Simulation summary

Crystal & Symmetry & System & Functional & Remark & Result \\
\hline
ZrCoNi2Al4 & P4/mmm & - & DFT-r2SCAN & - & formation energy per atom -0.5 eV/atom \\
C4Si & R3m & +2.4% uniaxial deformation along [0001], cell otherwise fixed & DFT-PBEsol & - & harmonic mean of the directional hole effective masses 0.554 m0; strain energy 10.81 meV/atom; uniaxial normal stress (compression negative) 18.87 GPa \\
Mn2Cr3GaS8 & R-3m & - & MACE-MPA-0 (machine-learned potential) & not the ground state & bulk modulus K 76 GPa \\
CdHg3MgSe5 & C2221 & - & DFT-r2SCAN & - & harmonic mean of the directional hole effective masses 0.120 m0; energy relative to the Imm2 ordering 0.815 meV/atom \\